First-principles data

crystal, symmetry, case, method, remark, result
Fe7Si4O16, P21/c, -, PBEsol+DMFT at 600 K with no U on the anions, with a gap that is probably too wide, photon energy at which an insulator's absorption reaches 5 per μm by DMFT 4.6 eV; absorption coefficient at 633 nm by DMFT 0.0 per μm; reflectance at 633 nm by DMFT 9 %; gap of the paramagnet in DMFT's optics 2.5 eV; solar absorptance of an insulator's 200 nm film by DMFT 0.00 %
copper chromium telluride Cu3Cr3Te8, R-3m, -, DFT-r2SCAN, -, width of the hyperbolic range of photon energy 0.00 eV; chroma C* 2; lightness L* 68; redness a* 0.00; yellowness b* -2; least plasma energy over polarisations 1.47 eV
Ag2Ga2Te3Se, C2, -, r²SCAN+rVV10, -, net magnetic moment 0.00 μB per atom
Ag5Hg4P8Cl5, C2/m, -, DFT-HSE06, -, computed least direct gap 2.22 eV
lutetium vanadium oxide Lu2V2O7, P-1, temperature: 300, Boltzmann equation in r²SCAN+U, without scattering by spins, mean lattice thermal conductivity in r2SCAN+U at 300 K 6.37 W/(m K); lattice thermal conductivity in its worst direction at 300 K by the Boltzmann equation in r2SCAN+U 5.69 W/(m K); ratio of the best direction's lattice thermal conductivity to the worst's at 300 K by the Boltzmann equation in r2SCAN+U 1.24
calcium gallium germanide CaGaGe, P63/mmc, -, "phonons alone in r²SCAN, at 300 K", -, mean free path of electrons at 300 K in r2SCAN 6.2 nm
cesium copper zirconium sulfide CsCuZrS3, Cmcm, -, ensemble Monte Carlo (on r²SCAN's valleys corrected by HSE06), with couplings borrowed from higher states, electron mobility along the field by Monte Carlo 46 cm²/(V s); mean energy of electrons at 100 kV/cm 0.0446 eV; mean velocity of electrons over their first 50 nm at 100 kV/cm 0.42 10⁷ cm/s; drift velocity of electrons at 100 kV/cm 0.43 10⁷ cm/s
silver indium aluminum selenide Ag2InAlSe4, I-4, -, DFT-r2SCAN, -, lattice thermal conductivity along a at 300 K by the Boltzmann equation in r2SCAN 0.68 W/(m K); lattice thermal conductivity along b at 300 K by the Boltzmann equation in r2SCAN 0.68 W/(m K); lattice thermal conductivity along c at 300 K by the Boltzmann equation in r2SCAN 0.59 W/(m K); free path beyond which half of the heat is carried at 300 K by the Boltzmann equation in r2SCAN 18.1 nm; mean lattice thermal conductivity with one isotope of each element at 300 K by the Boltzmann equation in r2SCAN 0.65 W/(m K); share of the heat-carrying phonons' scattering that is by four-phonon collisions at 300 K by the Boltzmann equation in r2SCAN 37.2 %